{"compound": "rhombohedral CaPtAl2 (11-20)", "space_group": "#160", "system": "t_film = 6.5 Å", "method": "r2SCAN", "surface energy γ [J m⁻²]": 1.2}
{"compound": "hexagonal CaHgSn (10-10)", "space_group": "#186", "system": "t_film = 4.2 Å", "method": "LDA", "remark": "doubtful: it includes the strain energy of another functional's geometry", "surface energy γ [J m⁻²]": 1.0}
{"compound": "Ti5MoCu2", "space_group": "I4/mmm", "system": "(100) surface, 8.9 Å film", "method": "r2SCAN", "surface energy γ [J m⁻²]": 2.0}
{"compound": "tetragonal MgZrN2 (101)", "space_group": "#141", "system": "t_film = 12.0 Å", "method": "TM", "remark": "doubtful: it includes the strain energy of another functional's geometry", "surface energy γ [J m⁻²]": 1.8}